{"formula": "tetragonal MnPd2Te4", "sg": "#141", "xc": "BEEF-vdW", "D(E) averaged from about 0.4 eV below to about 0.4 eV above EF [states/eV per atom]": 0.663, "spin polarization near EF [%]": -12.64, "maximum local spin moment [μ_B]": 3.094}
{"formula": "hexagonal AlCrZrC", "sg": "#187", "case": "neutral point defect V_Al (18-fold site), 32-atom cell, chemical potentials of the pure elements", "xc": "optB88-vdW", "remark": "doubtful: it includes the strain energy of another functional's geometry", "E_f [eV]": 2.28}
{"formula": "Mg3YCu3", "sg": "P63/m", "xc": "DFT (PBEsol)", "theoretical energy band gap [eV]": 0.00}
{"formula": "Zr3MoRu2Si3", "sg": "Cm", "case": "Nb substituting for Zr (site 1 of 2), 1 in 9", "xc": "DFT (r2SCAN)", "D(E) averaged from about 0.4 eV below to about 0.4 eV above EF [states/eV per atom]": 0.362}
{"formula": "GeSiN2O", "sg": "Pmm2", "xc": "r2SCANh", "theoretical largest gap near EF [eV]": 5.239, "theoretical E_LUMO − E_HOMO [eV]": 5.239}
{"formula": "HfSe3", "case": "neutral point defect V_Hf in a sheet, supercell of 32 atoms, under hafnium-rich conditions", "xc": "DFT-LDA", "remark": "doubtful: it includes the strain energy of another functional's geometry", "E_f [eV]": 6.77}
{"formula": "Co2PdNi5", "sg": "R3m", "case": "(11-20) surface, 3.8 Å film", "xc": "PET-OMat-S (machine-learned potential)", "specific surface energy [J/m^2]": 2.16}
{"formula": "WO2Cl2", "sg": "Cc", "case": "sheet, 1 layer", "xc": "DFT (r2SCAN)", "conduction-band effective mass [m0]": 0.52}
{"formula": "(111) cubic MnCs2Br6 surface", "sg": "#225", "case": "12.2 Å thick", "xc": "HISS", "EA [eV]": 5.63}
{"formula": "trigonal PtRhCa6", "sg": "#163", "case": "neutral point defect V_Pt, supercell size: 32 atoms", "xc": "DFT (r2SCAN)", "mean outward relaxation of the nearest neighbours around the defect [Å]": 0.017, "largest host-atom relaxation distance [Å]": 0.066}
{"formula": "trigonal Al6Ti12CN5", "sg": "#162", "xc": "DFT (r2SCAN)", "density [g/cm^3]": 4.286, "mean nearest-neighbour distance [Å]": 2.267, "a [Å]": 5.187, "lattice parameter c [Å]": 13.61, "average distance from N to its 6 nearest neighbors [Å]": 2.083, "average distance from C to its 6 nearest neighbors [Å]": 2.093}
{"formula": "monoclinic ZnCd5S6", "sg": "#6", "case": "neutral point defect V_Cd (site 5 of 5), supercell size: 24 atoms", "xc": "optB86b-vdW", "remark": "doubtful: the moment doesn't fit the electron count, so bands are partly filled on this k-mesh", "total magnetization of the cell [μ_B]": 1.393, "maximum local spin moment [μ_B]": 0.219}
{"formula": "(100) tetragonal VSiSb surface", "sg": "#129", "case": "5.3 Å thick", "xc": "hybrid DFT (HSE06)", "theoretical energy band gap [eV]": 0.00}
{"formula": "monoclinic AlGaPSb", "sg": "#8", "xc": "DFT (r2SCAN)", "theoretical minimum direct energy gap [eV]": 0.643}
{"formula": "tetragonal Al6Zn2Sr", "sg": "#123", "case": "point defect Ba_Sr, 1 of 4 replaced", "xc": "DFT (r2SCAN)", "a [Å]": 4.119, "lattice parameter c [Å]": 9.891, "mean distance between the dopant and its 16 nearest neighbours [Å]": 3.426, "atomic volume change ΔΩ/Ω0 [%]": 1.150}
{"formula": "trigonal V10Ge7", "sg": "#162", "xc": "MACE-MPA-0 (machine-learned potential)", "c44 [GPa]": 68.34, "Poisson's ratio from the Hill-averaged bulk and shear moduli": 0.286}